L12 TiRh3 | optB88-vdW | DOS within ~0.2 eV of EF: 0.919 states/eV per atom | average electron speed at the Fermi level: 4.086 10⁵ m/s
L12 TiIr3 (311), slab thickness = 3.5 Å | r2SCAN | DOS within ~0.2 eV of EF: 1.240 states/eV per atom